Calculated properties

Task: estimate the r²SCAN result for trigonal lanthanum iridium fluoride (LaIrF6) (space group No. 163).
Answer: E_form -2.93 eV/atom

Task: estimate the r²SCAN+rVV10 result for monoclinic KCrAs2OSe6 (space group No. 5).
Answer: E_form -0.58 eV/atom

Task: estimate the r²SCAN result for tetragonal Mg2PdIn8 intermetallic (space group No. 123).
Answer: E_form -0.16 eV/atom

Q: What does r²SCAN give for cubic cesium sodium aluminum hydride (Cs2NaAlH6) (space group No. 225)?
A: The E_form is -0.33 eV/atom.

Task: estimate the r²SCAN result for orthorhombic Mg11Au4In9 intermetallic (space group No. 65).
Answer: E_form -0.30 eV/atom

Q: What does r²SCAN+rVV10 give for In4Sn3Bi2 (space group C2/m)?
A: The E_form is 0.06 eV/atom.

Q: What does r²SCAN+rVV10 give for monoclinic lithium silver chloride (LiAg2Cl6) (space group No. 14)?
A: The E_form is -0.83 eV/atom.

Q: What does r²SCAN give for monoclinic strontium cerium hafnium oxide (Sr2CeHfO6) (space group No. 14)?
A: The E_form is -3.52 eV/atom.

Q: What does r²SCAN give for orthorhombic Ba2MgAgZn2 intermetallic (space group No. 72)?
A: The E_form is -0.15 eV/atom.

Q: What does r²SCAN+rVV10 give for C13H10N2O4 (space group P21)?
A: The E_form is -0.17 eV/atom.

Task: estimate the r²SCAN result for orthorhombic neodymium gold phosphide (Nd2AuP3) (space group No. 62).
Answer: E_form -1.19 eV/atom

Q: What does r²SCAN give for orthorhombic nickel copper silicide (Ni6Cu5Si) (space group No. 65)?
A: The E_form is -0.09 eV/atom.

Task: estimate the r²SCAN result for monoclinic Cs3RbZn2Sn2 intermetallic (space group No. 6).
Answer: E_form -0.25 eV/atom

Q: What does r²SCAN+rVV10 give for C9H3Cl4NO2 (space group P212121)?
A: The E_form is -0.17 eV/atom.

Q: What does r²SCAN give for cubic RhPdAgIn intermetallic (space group No. 216)?
A: The E_form is -0.30 eV/atom.

Q: What does r²SCAN+U give for monoclinic CrPO4·H2O (space group No. 15)?
A: The E_form is -2.04 eV/atom.

Q: What does r²SCAN give for cubic lithium copper zirconium sulfide (LiCu3ZrS4) (space group No. 215)?
A: The E_form is -0.94 eV/atom.

Q: What does r²SCAN give for orthorhombic NiRuPt14 intermetallic (space group No. 38)?
A: The E_form is 0.02 eV/atom.

Q: What does r²SCAN give for cubic francium sodium actinium fluoride (Fr2NaAcF6) (space group No. 225)?
A: The E_form is -3.49 eV/atom.

Task: estimate the r²SCAN+U result for cubic lithium vanadium fluoride (Li4VF7) (space group No. 216).
Answer: E_form -3.17 eV/atom

Task: estimate the r²SCAN result for MoCoP (space group P21/m).
Answer: E_form -0.54 eV/atom

Q: What does r²SCAN give for monoclinic barium silver tin fluoride (BaAg2SnF8) (space group No. 10)?
A: The E_form is -2.56 eV/atom.

Task: estimate the r²SCAN result for orthorhombic calcium platinum silicide (CaPt5Si2) (space group No. 71).
Answer: E_form -0.89 eV/atom

Task: estimate the r²SCAN result for orthorhombic MgZr6Fe2 intermetallic (space group No. 71).
Answer: E_form 0.08 eV/atom